Task: estimate the transition-state theory with Eckart tunneling on PBE0-D3(BJ)//ωB97X-D3(BJ) result for the gas-phase reaction SiCl3(CH2CH2CH3) + Si(OH)(NH2)3 → Si(NH2)3(OSiCl2(CH2CH2CH3)) + HCl (second reactant: a molecular model of a silanol on nitride; surface modeled: silicon nitride) (remark: not checked against measurements; part of the path wasn't followed, so the barrier may be higher).
Answer: log10 k at 100 °C (high-pressure limit, k in cm³ molecule⁻¹ s⁻¹) -21.3, log10 k at 200 °C (high-pressure limit, k in cm³ molecule⁻¹ s⁻¹) -20.3, log10 k at 300 °C (high-pressure limit, k in cm³ molecule⁻¹ s⁻¹) -19.6 and log10 k at 400 °C (high-pressure limit, k in cm³ molecule⁻¹ s⁻¹) -19.1

Q: What does transition-state theory with Eckart tunneling on r²SCAN-D4//ωB97X-D3(BJ) give for the gas-phase insertion reaction of SiH2 with SiH(CH3)3 giving CH3Si(CH3)2SiH3 (remark: the same calculation in ωB97M-V missed its lab check on rates; in ωB97M-V at 300 °C it's limited by collisions, so only an upper bound; a lower saddle may exist; overstated, as the saddle lies below the reactants; may be far slower at low pressure)?
A: The log10 k at 100 °C (high-pressure limit, k in cm³ molecule⁻¹ s⁻¹) is -9.3, the log10 k at 200 °C (high-pressure limit, k in cm³ molecule⁻¹ s⁻¹) is -9.3, the log10 k at 300 °C (high-pressure limit, k in cm³ molecule⁻¹ s⁻¹) is -9.2 and the log10 k at 400 °C (high-pressure limit, k in cm³ molecule⁻¹ s⁻¹) is -9.2.